Calculated properties

With MACE-MPA-0 (machine-learned potential), we obtain for oxide argyrodite Li6PO5Br a formation energy of -2.27 eV per atom. With PBEsol, we obtain for Hg4ZnSeTe4 (Cm) an average volume per atom of 31.8 A^3/atom. Calculations on W6PtAl (Pm-3) with PBEsol yield a Voigt–Reuss–Hill shear modulus of 149.1 GPa, a Young's modulus E in the Hill approximation of 383.7 GPa, an elastic constant C11 of 601.5 GPa, an elastic constant C12 of 148.9 GPa, an elastic constant C44 of 112.1 GPa and a Voigt-Reuss-Hill Poisson ratio ν_VRH of 0.287. With SevenNet-0 (machine-learned potential), we obtain for CoPd3Pt3 (R3m) an average volume per atom of 15.0 A^3/atom. With AM05, we obtain for Ti3Co4Pt (R-3m) an electronic density of states near the Fermi level (within about 0.2 eV) of 0.718 states/eV per atom. Calculations on Ga2NSb (P3m1) (5 GPa) with PBEsol yield a lowest optical-branch frequency at the BZ center (negative for an imaginary mode) of 38.27 cm⁻¹. With r2SCAN, we obtain for AlMo5 (Cmmm) ((010) biaxial strain, ε = -0.75%) a longest Mo bond length in the first coordination shell of 3.294 Å and a strain perpendicular to the (010) plane of 0.803 %. With PBEsol, we obtain for Cd3SSe2 (P3m1) an effective mass of electrons of 0.06 m0. With LDA, we obtain for NaLiAgF6 (P-31c) (remark: doubtful: it includes the strain energy of another functional's geometry) a formation energy of -1.95 eV per atom. With HSE06+BSE, we obtain for AsGaO3 (P4mm) a n at 589 nm including e–h interaction of 2.692. With r2SCAN, we obtain for Pb3SeTe2 (I4/mmm) (3 GPa) a unit-cell edge length a of 4.459 Å, a cell parameter along the c axis of 18.86 Å, a crystallographic density D_x of 8.465 g/cm³ and a ⟨d_NN⟩ of 3.090 Å. Calculations on FeS6F2 (P-1) (ferromagnetic (100) planes stacked antiferromagnetically) with r2SCAN0 yield a highest spin moment of any atom of 3.703 μ_B.